At the DFT-HSE06 level, a neutral Au-on-In antisite (10-fold site) in AuAg4In7 [Amm2] (24-atom cell) shows a DOS within ~0.4 eV of E_F of 0.323 states/eV per atom.
According to DFT-HSE06, a neutral V-on-Mg antisite in MgIn2VO6 [R3] (40-atom cell) has a DOS within ~0.4 eV of E_F of 0.057 states/eV per atom, a spin polarization near the Fermi level of 99.89 %, a net μ_spin per cell of 7 μ_B and a largest on-site spin moment of 1.638 μ_B.
At the BLYP level, Ta on the Hf site in Hf₃V₂Ge₃ [P6₃/mcm] (sublattice concentration 1/12) shows a DOS within ~0.4 eV of E_F of 0.649 states/eV per atom.
At the OFR2 level, TiPd5Sb [P4/mmm] shows a DOS within ~0.4 eV of E_F of 0.644 states/eV per atom.